Computed values

compound	space group	system	functional	remark	result
aluminum arsenide	F-43m	Mg_Al at the (110) APB, after sliding sideways from the ideal structure, charge -1	DFT (r2SCAN)	-	nearest-neighbor distance of Mg on the site nearest the fault plane 2.549 Å; nearest-neighbor distance of Mg far from the fault 2.55 Å
β-Si3N4(0001) with 6.0 NH2 and 6.0 NH per nm²	-	adsorbed product of the step N-H* + SiMe3Cl → N-SiMe3* + HCl, coverage 0.67 per nm²	r²SCAN on r²SCAN+rVV10 geometries	the product may have lower forms	vacuum level with the adsorbate relative to that of the adsorbate-free surface 0.18 eV
amorphous 1:1:4 indium-gallium-zinc oxide	-	O atom (neighbours Ga at 1.86 Å (which has 4 O), Zn at 1.93 Å (4 O), In at 2.28 Å (5 O), In at 2.63 Å (4 O); 2.73 Å from the defect) at an O vacancy (charge 0; the missing O was bonded to 2 In and 2 Zn; nearest metals In at 1.8 Å, In at 2.2 Å, Zn at 2.4 Å, Zn at 3.0 Å and Zn at 3.4 Å)	LAK on r²SCAN geometries	such values missed their lab check; a learned potential made the glass; it may ionize in a larger cell	electric quadrupole coupling constant C_Q of the O-17 nucleus 3.53 MHz; electric-field-gradient (EFG) asymmetry η 0.84
Ga dangling bond (backed by three N) with added F near the interface of SiO2 on the polar faces of Al0.25Ga0.75N	-	0.6 Å into the Al0.25Ga0.75N from interface 1, the metal face, (0001), of Al0.25Ga0.75N against SiO2	HISS	one site in one model; shallow levels aren't counted; a lower structure may be missing; the passivant also bonds to other atoms	charge state stable throughout the band gap of Al0.25Ga0.75N 0.00 e
gas-phase dissociative ionization e⁻ + RuEt(CO)2 → RuEt(CO) + CO⁺ + 2 e⁻	-	-	CCSD(T)//ωB97X-D3(BJ)	not checked against measurements	thermochemical reaction threshold ΔE(0 K) 15.82 eV
fluorine-terminated rutile SnO2(110) at 9.3 F nm⁻²	-	reaction Sn(acac)3* + F* → Sn vacancy + SnF(acac)3(g) at a top Sn atom (originally bonded to 5 O and 1 F), 1.29 nm² cell	RPBE//r²SCAN+rVV10	not checked against measurements; a state may be metastable; crowded by its periodic images; sensitive to the slab's thickness	etch product desorption energy -0.52 eV
gaseous MoCpMe	-	name: (cyclopentadienyl)(methyl)molybdenum	r²SCAN-D4//ωB97X-D3(BJ)	the singlet is spin-contaminated, so the true gap is probably about twice this	relative electronic energy of the singlet (triplet = 0) 0.24 eV
antipolar o-Hf0.5Zr0.5O2 (Pbca) with 6.25% Y cation substitution compensated by 1.56% vacancies on the O sublattice	-	clamped to the polar phase's (111) plane at -3% biaxial strain, in its own lowest orientation, one quasi-random Hf15Zr15Y2O63 cell	DFT (PBEsol)	not checked against measurements	shortest axis of the pseudocubic unit cell 4.971 Å; intermediate axis length of the pseudocubic unit cell 5.035 Å; longest pseudocubic axis 5.187 Å
amorphous InGaZnO4	-	O atom (bonded to 2 In and 1 Ga; 3.35 Å from the defect) at an O vacancy (charge 0; the missing O was bonded to 3 In and 1 Ga; nearest metals In at 1.9 Å, In at 2.0 Å, In at 2.5 Å, Ga at 2.5 Å and Ga at 2.9 Å)	HSE06 on r²SCAN geometries	such values missed their lab check; a learned potential made the glass	electric quadrupole coupling constant C_Q of the O-17 nucleus 4.97 MHz
bare NiAl(110)	-	C atom (in C2H5; bonded to 2 H and C, and to Al and 2 Ni of the surface) of reacted GaEt3 (split into C4H10Ga (on Al and Ni) and C2H5 (on Al and Ni)), coverage 1.08 per nm²	r²SCAN ΔSCF on r²SCAN+rVV10 geometries	its lab check passed, but had no case like this; other products may be lower	binding energy of the C 1s photoemission line (zero at the Fermi level, calibrated using one measured line) 283.89 eV
N vacancy in the near-interface region of a SiO2/Si3N4 heterostructure	-	0.7 Å into the amorphous Si3N4 from interface 1, at a site bonded to 3 Si	TASK	one site in one model; shallow levels aren't counted; the defect moves or rebonds away from this site	q(EF = E_VBM), a-Si3N4 1 e; q at EF = E_CBM of amorphous Si3N4 -1 e
Al(CH3)2Cl adsorbed on W(110)	-	-	rev-vdW-DF2	this method missed its lab check; some starts fell apart, so it may be short-lived	adsorption energy (negative values indicate binding) -2.08 eV; energy of formation from Al(s), CH4(g), HCl(g) and H2(g) -1.93 eV